Simulation summary

Task: estimate the PW91 result for a freestanding sheet of lead selenide.
Answer: ionization energy 4.53 eV

Task: estimate the DFT-LDA result for a freestanding sheet of SnSSe (remark: doubtful).
Answer: ionization energy 6.15 eV

Q: What does PBE+D3 give for a freestanding sheet of gallium telluride?
A: The ionization energy is 5.30 eV.

Q: What does MS2 give for a sheet of WMoS4?
A: The ionization energy is 6.00 eV.

Q: What does HSE06@PBE give for a freestanding sheet of SnSb2Te4 (-1.5% biaxial strain in its plane)?
A: The ionization energy is 4.55 eV.

Q: What does HSEsol give for a sheet of Sc2SeTe2?
A: The ionization energy is 5.56 eV.

Q: What does LDA+SOC give for a sheet of Zr2S3Se (+1.6% biaxial strain in its plane)?
A: The ionization energy is 6.84 eV.

Task: estimate the DFT (PBE) result for a freestanding sheet of SnGeO4 (-1.6% uniaxial strain along a shortest lattice vector).
Answer: ionization energy 8.44 eV